## Ni2PdCoGe4 (Pm, no. 6)
PET-OMat-S (machine-learned potential) results
formation energy from the elements: -0.30 eV atom⁻¹

## Al2ScYO6 (P-3m1, no. 164)
MACE-MPA-0+D3(BJ) (machine-learned potential) results
formation energy from the elements: -3.46 eV atom⁻¹